Computed values

compound  symmetry  functional  computed lowest direct bandgap [eV]  computed Eg^SOC [eV]
AgAlSi3O8  P-1, #2  HSE06  4.98  4.80